- BeAlGaO4 [P21/m]: HSE06+D4 (remark: doubtful: it includes the strain energy of another functional's geometry) energy of mixing from BeGa2O4 and BeAl2O4 in the P21/m structure 7.068 meV/atom